Calculated properties

formula & case & method & ½ΔP on switching, c-axis component [μC/cm2] & mean anion displacement relative to the cations [angstrom] & effective anion charge averaged over the switching path [e] \\
\hline
w-Al$_{0.75}$Sc$_{0.25}$N with 6.25% O on the anion sublattice and 2.08% compensating vacancies on the cation sublattice & (0001) thin film, in-plane biaxial strain -1%, one Al$_{35}$Sc$_{12}$N$_{45}$O$_3$ quasirandom supercell, homogeneous ferroelectric switching along the path through the planar h-BN-like configuration & r2SCAN+rVV10 & 118.3 & 1.132 & -2.90 \\